With PBE0-D4//rev-vdW-DF2, we obtain for the sublimation Zn2(C7H21N2SSi2)2(Me)2(s) → Zn2(C7H21N2SSi2)2(Me)2(g) (C7H21N2SSi2 has SMILES C[S+]([N-][Si](C)(C)C)[N-][Si](C)(C)C) (crystal of discrete molecules packed in P21/c, 4 f.u. in the primitive cell) (remark: the same calculation in rev-vdW-DF2 missed its lab check on differences between like compounds) a sublimation energy excluding zero-point and thermal contributions of 123.1 kJ mol⁻¹, a subl. enthalpy (298 K, ΔE_static − 2RT approximation) of 118.2 kJ mol⁻¹ and a D4 London dispersion contribution to the sublimation energy (no vibrations) of 143.8 kJ mol⁻¹. With rev-vdW-DF2, we obtain for solid Ga(C5H15N2Si)3 (C5H15N2Si has SMILES CN(C)[N-][Si](C)(C)C) (molecular crystal, space group P-1, 4 formula units per primitive cell, hypothetical packing copied from the In analogue) (remark: this method missed its lab check on differences between like compounds; this functional's sublimation energies depend on the pseudopotentials) a sublimation energy excluding zero-point and thermal contributions of 132.0 kJ mol⁻¹, a subl. enthalpy (298 K, ΔE_static − 2RT approximation) of 127.0 kJ mol⁻¹, an energy required to separate the crystal into isolated molecules frozen at their crystal geometry of 136.7 kJ mol⁻¹ and a ΔE_relax (isolated molecule, crystal geometry → optimized geometry) of -4.7 kJ mol⁻¹. Calculations on solid Cr(C15H22)(CO)3 (C15H22 has SMILES Cc1ccc2c(c1)C(C)(C)CCCC2C) (crystal of discrete molecules, P212121, 4 f.u. per primitive cell) with r²SCAN-D4//rev-vdW-DF2 (remark: the same calculation in rev-vdW-DF2 missed its lab check on differences between like compounds) yield a sublimation energy excluding zero-point and thermal contributions of 115.4 kJ mol⁻¹, a subl. enthalpy (298 K, ΔE_static − 2RT approximation) of 110.5 kJ mol⁻¹ and a D4 London dispersion contribution to the sublimation energy (no vibrations) of 69.9 kJ mol⁻¹. Calculations on the sublimation Fe2(ptac)4(OEt)2(s) → Fe2(ptac)4(OEt)2(g) (P-1 phase, molecular solid, 1 formula unit in each primitive cell) with PBE0-D4//rev-vdW-DF2 (remark: the same calculation in rev-vdW-DF2 missed its lab check on differences between like compounds) yield a sublimation energy excluding zero-point and thermal contributions of 152.3 kJ mol⁻¹, a subl. enthalpy (298 K, ΔE_static − 2RT approximation) of 147.4 kJ mol⁻¹ and a D4 London dispersion contribution to the sublimation energy (no vibrations) of 160.4 kJ mol⁻¹. Calculations on the solid phase of Fe(C7H4F6P)2 (crystal of discrete molecules packed in C2/c, 2 f.u. in the primitive cell) with rev-vdW-DF2 (remark: this method missed its lab check on differences between like compounds; this functional's sublimation energies depend on the pseudopotentials) yield a sublimation energy excluding zero-point and thermal contributions of 115.8 kJ mol⁻¹, a subl. enthalpy (298 K) of 111.0 kJ mol⁻¹, an energy required to separate the crystal into isolated molecules frozen at their crystal geometry of 121.6 kJ mol⁻¹ and a ΔE_relax (isolated molecule, crystal geometry → optimized geometry) of -5.8 kJ mol⁻¹. Calculations on the sublimation Ag4(C6H14PSSe)4(s) → Ag4(C6H14PSSe)4(g) (C6H14PSSe has SMILES CC(C)P(=S)([Se-])C(C)C) (molecular crystal, P21/c, Z = 4 (primitive cell), ordered model of the disordered structure) with PBE0-D4//rev-vdW-DF2 (remark: the same calculation in rev-vdW-DF2 missed its lab check on differences between like compounds) yield a sublimation energy excluding zero-point and thermal contributions of 227.5 kJ mol⁻¹, a subl. enthalpy (298 K, ΔE_static − 2RT approximation) of 222.5 kJ mol⁻¹ and a D4 London dispersion contribution to the sublimation energy (no vibrations) of 264.1 kJ mol⁻¹. With r²SCAN-D4//rev-vdW-DF2, we obtain for the sublimation 1/2 Hg2(S2CNEt2)4(s) → HgC10H20N2S4(g) (crystal of discrete molecules packed in P21/c, 2 f.u. in the primitive cell) (remark: the same calculation in rev-vdW-DF2 missed its lab check on differences between like compounds) a sublimation energy excluding zero-point and thermal contributions of 151.2 kJ mol⁻¹ and a subl. enthalpy (298 K, ΔE_static − 2RT approximation) of 146.3 kJ mol⁻¹. Calculations on solid Ru(C20H28) (C20H28 has SMILES CC(C)(C)C([c-]1cccc1)C([c-]1cccc1)C(C)(C)C) (molecular crystal, space group P21212, 2 formula units per primitive cell, an ordered model of a disordered crystal) with r²SCAN+rVV10//rev-vdW-DF2 (remark: the same calculation in rev-vdW-DF2 missed its lab check on differences between like compounds) yield a sublimation energy excluding zero-point and thermal contributions of 128.1 kJ mol⁻¹ and a subl. enthalpy (298 K) of 123.7 kJ mol⁻¹. With r²SCAN+rVV10//rev-vdW-DF2, we obtain for solid Cr(C13H15)2 (C13H15 has SMILES CC(C)(C)[c-]1ccc2ccccc21) (crystal of discrete molecules packed in P21/c, 2 f.u. in the primitive cell) (remark: the same calculation in rev-vdW-DF2 missed its lab check on differences between like compounds) a sublimation energy excluding zero-point and thermal contributions of 149.4 kJ mol⁻¹ and a subl. enthalpy (298 K) of 145.5 kJ mol⁻¹. Calculations on solid Sr(diglyme)(C2H12B2N)2 (C2H12B2N has SMILES [BH3-][N+]([BH3-])(C)C) (molecular crystal, space group Pnma, 4 formula units per primitive cell, hypothetical structure by analogy with the calcium compound) with PBE0-D4//rev-vdW-DF2 (remark: the same calculation in rev-vdW-DF2 missed its lab check on differences between like compounds) yield a sublimation energy excluding zero-point and thermal contributions of 128.1 kJ mol⁻¹, a subl. enthalpy (298 K, ΔE_static − 2RT approximation) of 123.1 kJ mol⁻¹ and a D4 London dispersion contribution to the sublimation energy (no vibrations) of 106.9 kJ mol⁻¹. With r²SCAN-D4//rev-vdW-DF2, we obtain for Al(acac)3 in the solid state (crystal of discrete molecules packed in P21/c, 12 f.u. in the primitive cell) (remark: the same calculation in rev-vdW-DF2 missed its lab check on differences between like compounds) a sublimation energy excluding zero-point and thermal contributions of 132.0 kJ mol⁻¹, a subl. enthalpy (298 K, ΔE_static − 2RT approximation) of 127.1 kJ mol⁻¹ and a D4 London dispersion contribution to the sublimation energy (no vibrations) of 80.1 kJ mol⁻¹. Calculations on the sublimation 1/2 Zr2(C6H15NSi)2(NMe2)4(s) → ZrC10H27N3Si(g) (C6H15NSi has SMILES CC[Si]([N-2])(CC)CC) (molecular crystal, SG P21/c, 2 f.u./primitive cell, hypothetical packing modeled on the Ti analog) with r²SCAN-D4//rev-vdW-DF2 (remark: the same calculation in rev-vdW-DF2 missed its lab check on differences between like compounds) yield a sublimation energy excluding zero-point and thermal contributions of 308.1 kJ mol⁻¹ and a subl. enthalpy (298 K) of 305.7 kJ mol⁻¹.